We ran DFT-r2SCAN on hexagonal Y₂Rh₃Ge in No. 194 and found that its lightness (L*) is 81, its CIE 1976 a* coordinate is -2, its CIE b* is 1 and its C* (CIELAB color) is 2.
We ran DFT-r2SCAN on tetragonal Zr₂IrSi₂ in No. 127 and found that its lightness (L*) is 76, its CIE 1976 a* coordinate is 0.00, its CIE b* is 0.00 and its C* (CIELAB color) is 0.00.
We ran DFT-r2SCAN on Pd5ZnSi in P4/mmm and found that its lightness (L*) is 80, its CIE 1976 a* coordinate is 2, its CIE b* is -2 and its C* (CIELAB color) is 3.
When trigonal Zr₃IrZn₂ in No. 164 is calculated with DFT-r2SCAN, the lightness (L*) is 79, the CIE 1976 a* coordinate is -3, the CIE b* is 10 and the C* (CIELAB color) is 10.
We ran DFT-r2SCAN on monoclinic Hf₂CuAl₃ in No. 8 and found that its lightness (L*) is 75, its CIE 1976 a* coordinate is 0.00, its CIE b* is 2 and its C* (CIELAB color) is 2.
When hexagonal SrY₃ in No. 187 is calculated with DFT-r2SCAN, the lightness (L*) is 80, the CIE 1976 a* coordinate is -2, the CIE b* is -1 and the C* (CIELAB color) is 2.
We ran DFT-r2SCAN on tetragonal Y₂Pt₄Al₃Sn in No. 115 and found that its lightness (L*) is 76, its CIE 1976 a* coordinate is 6, its CIE b* is 7 and its C* (CIELAB color) is 9.
We ran DFT-r2SCAN on Ba2MgAg3 in Fmmm and found that its lightness (L*) is 85, its CIE 1976 a* coordinate is -3, its CIE b* is 5 and its C* (CIELAB color) is 6.